* ZrMoS4 in Pmmn: MACE-MPA-0 (machine-learned potential) (remark: doubtful: it includes the strain energy of another functional's geometry) E_form -1.01 eV atom⁻¹